Computed values

Calculations on AlH2(N(CH3)2) on the Al-terminated Ni2Al3(10-11) surface with optB88-vdW//rev-vdW-DF2 (remark: the same calculation in rev-vdW-DF2 missed its lab check) yield a surface binding energy of the adsorbate, Eb (negative if bound) of -2.70 eV and a formation energy taking Al(s), CH4(g), NH3(g) and H2(g) as the reference states of -0.55 eV.